Computed values

Si–H bond breaking by F⁻ attack on Si(GeH₃)₂F-H in water (cluster model for SiGe), 3 additional explicit water molecules, 1 M etchant, associative mechanism by PBE0-D3(BJ)/SMD//B3LYP-D4 (remark: this method missed its lab check) => Gibbs energy of activation at 25 °C taken as the largest increase from the reactants or any preceding minimum 91.0 kJ/mol, log10 of the pseudo-first-order Eyring rate constant per bond in s⁻¹ at 25 °C and 1 mol/L etchant -3.1
Ge-H cleavage reaction between the HF₂⁻ anion and SiGe in aqueous media (cluster model: GeH(SiH₃)F-H), 3 additional explicit water molecules, 1 M etchant, associative mechanism by ωB97M-V/SMD//B3LYP-D4 (remark: this method missed its lab check; ωB97M-V's barriers for Ge and SiGe are far above those from measured etch rates) => Gibbs energy of activation at 25 °C taken as the largest increase from the reactants or any preceding minimum 116.9 kJ/mol, log10 of the pseudo-first-order Eyring rate constant per bond in s⁻¹ at 25 °C and 1 mol/L etchant -7.7, Eyring log(k2/M⁻¹ s⁻¹) per bond at 25 °C and infinite dilution -7.7
aqueous cleavage of the Si-O bond of SiF3-OSO2OH (a cluster model of SiO2 in sulfuric acid) by HF, plus 3 explicit H2O, etchant conc. 1 M, proceeding associatively on a path other than the lowest found by PBE0-D3(BJ)/SMD//B3LYP-D4 (remark: this method missed its lab check) => Gibbs energy of activation at 25 °C taken as the largest increase from the reactants or any preceding minimum 22.9 kJ/mol
the aqueous cleavage of the Si-N bond of Si(CH3)3-NHSiH3 (a cluster model of SiCN) by water, 3 further explicit waters, in pure water, direct path with no adduct by ωB97M-V/C-PCM//B3LYP-D4 (remark: this method missed its lab check; ωB97M-V's Si-N barriers are far below those from measured etch rates) => Gibbs energy of activation at 25 °C taken as the largest increase from the reactants or any preceding minimum 134.1 kJ/mol, common logarithm of the transition-state theory (TST) rate per bond per second in pure water at 25 °C -10.7
aqueous cleavage of the B-O bond of B(OH)2-OSi(OH)3 (a cluster model of borosilicate glass) by water (helped by NH4⁺), plus 3 explicit H2O, etchant conc. 1 M, proceeding associatively on a path other than the lowest found by r²SCAN-D4/SMD//B3LYP-D4 (remark: this method missed its lab check) => Gibbs energy of activation at 25 °C taken as the largest increase from the reactants or any preceding minimum 56.2 kJ/mol
the aqueous oxidation of the Si-Si bond of SiH2(OH)-SiH2F (a cluster model of silicon) by peracetic acid, 3 further explicit waters, etchant at 1 mol/L, an alternative to the lowest path found, multistep oxidation by ωB97M-V/C-PCM//B3LYP-D4 (remark: this method missed its lab check) => Gibbs energy of activation at 25 °C taken as the largest increase from the reactants or any preceding minimum 81.0 kJ/mol
aqueous-phase reaction of HF plus HCl with the low-k SiCOH model cluster Si(CH₃)₃–OSiH₃ that breaks the Si–O bond, direct mechanism with no adduct intermediate, 3 additional explicit waters, preformed etchant complex at 1 mol/L by r²SCAN-D4/SMD//B3LYP-D4 (remark: this method missed its lab check) => Gibbs energy of activation at 25 °C taken as the largest increase from the reactants or any preceding minimum 86.6 kJ/mol, log10 of the reaction rate per bond in 1/s from the Eyring equation at 25 °C with the preassociated etchant complex at 1 M -2.4
OH⁻-induced splitting of the Si–Si linkage in Si(SiH₃)(OH)₂-SiH₃ (a molecular model of silicon) in water with N(CH₃)₄⁺ present, extra explicit H2O: 3, etchant: 1 mol/L, preassociated, mechanism: associative by PBE0-D3(BJ)/SMD//B3LYP-D4 (remark: this method missed its lab check) => Gibbs energy of activation at 25 °C taken as the largest increase from the reactants or any preceding minimum 59.9 kJ/mol, log10 of the reaction rate per bond in 1/s from the Eyring equation at 25 °C with the preassociated etchant complex at 1 M 2.3
HF₂⁻ attack on cluster-modeled low-k organosilicate (Si(OSiH₃)(CH₃)₂-OSiH₃) in water with Si-O bond rupture, 3 additional explicit water molecules, 1 M etchant, associative mechanism by r²SCAN-D4/SMD//B3LYP-D4 (remark: this method missed its lab check) => Gibbs energy of activation at 25 °C taken as the largest increase from the reactants or any preceding minimum 75.5 kJ/mol, log10 of the pseudo-first-order Eyring rate constant per bond in s⁻¹ at 25 °C and 1 mol/L etchant -0.4
aqueous cleavage of the Sn-O bond of Sn(CH3)(OH)2-OSn(OH)2CH3 (a cluster model of a tin-oxo resist) by two HF, etchant conc. 1 M, its parts pre-associated, 3 added explicit waters, alternate to the lowest path located, metal takes up the entering group first by ωB97M-V/SMD//B3LYP-D4 (remark: this method missed its lab check; rough, as a constrained structure stands in for a saddle; the metal has fewer neighbors than in many solids, so may react far more easily than its film; the metal may hold too few waters; ωB97M-V's barriers on metals are below measured ones; forms with a further bridge, which can be much lower, were left out) => Gibbs energy of activation at 25 °C taken as the largest increase from the reactants or any preceding minimum 50.3 kJ/mol
aqueous-phase Ge–Si bond scission by HF + H₃O⁺ in the SiGe model cluster Ge(SiH₃)(OH)₂-SiH₃, extra explicit H2O: 3, etchant: 1 mol/L, preassociated, mechanism: associative by PBE0-D3(BJ)/SMD//B3LYP-D4 (remark: this method missed its lab check; ωB97M-V's barriers for Ge and SiGe are far above those from measured etch rates) => Gibbs energy of activation at 25 °C taken as the largest increase from the reactants or any preceding minimum 158.2 kJ/mol, log10 of the reaction rate per bond in 1/s from the Eyring equation at 25 °C with the preassociated etchant complex at 1 M -14.9
cleavage of the Si–N bond in the silicon nitride model cluster Si(NHSiH₃)₂(OH)-NHSiH₃ by aqueous HF₂⁻ in the presence of NH₄⁺, extra explicit H2O: 3, etchant: 1 mol/L, preassociated, mechanism: associative by ωB97M-V/C-PCM//B3LYP-D4 (remark: this method missed its lab check; ωB97M-V's Si-N barriers are far below those from measured etch rates) => Gibbs energy of activation at 25 °C taken as the largest increase from the reactants or any preceding minimum 65.2 kJ/mol, log10 of the reaction rate per bond in 1/s from the Eyring equation at 25 °C with the preassociated etchant complex at 1 M 1.4
the aqueous cleavage of the Si-Cl bond of Si(SiH3)3-Cl (a cluster model of silicon after a halogen's etch) by F⁻, no further explicit waters, etchant at 1 mol/L, direct path with no adduct by ωB97M-V/SMD//B3LYP-D4 (remark: this method missed its lab check; rough, as its top isn't a saddle; with so few waters the separated reactants lie too high, so the etchant seems too reactive) => Gibbs energy of activation at 25 °C taken as the largest increase from the reactants or any preceding minimum 19.2 kJ/mol, log10 of the pseudo-first-order Eyring rate constant per bond in s⁻¹ at 25 °C and 1 mol/L etchant 9.4, Eyring log(k2/M⁻¹ s⁻¹) per bond at 25 °C and infinite dilution 9.4
oxidation of the Si–H bond in the SiGe cluster model Si(GeH₃)(SiH₃)₂–H by HO₂⁻ in water, 3 extra explicit H2O, [etchant] = 1 M, one-step oxidation, not the lowest path found by r²SCAN-D4/SMD//B3LYP-D4 (remark: this method missed its lab check) => Gibbs energy of activation at 25 °C taken as the largest increase from the reactants or any preceding minimum 47.9 kJ/mol
Si-H scission by OH⁻ (aq., Si(OSiH₃)(SiH₃)₂-H cluster for native Si oxide), 3 additional explicit water molecules, 1 M etchant, associative mechanism by LC-ωPBE-D3(BJ)/SMD//B3LYP-D4 (remark: this method missed its lab check; rough, as its top isn't a saddle) => Gibbs energy of activation at 25 °C taken as the largest increase from the reactants or any preceding minimum 44.3 kJ/mol, log10 of the pseudo-first-order Eyring rate constant per bond in s⁻¹ at 25 °C and 1 mol/L etchant 5.0
the aqueous cleavage of the Si-N bond of Si(NHSiH3)2(OH)-NHSiH3 (a cluster model of silicon nitride) by H2SO4, 3 further explicit waters, etchant at 1 mol/L, its parts already together, associative path by ωB97M-V/C-PCM//B3LYP-D4 (remark: this method missed its lab check; ωB97M-V's Si-N barriers are far below those from measured etch rates) => Gibbs energy of activation at 25 °C taken as the largest increase from the reactants or any preceding minimum 21.0 kJ/mol, log10 of the reaction rate per bond in 1/s from the Eyring equation at 25 °C with the preassociated etchant complex at 1 M 9.1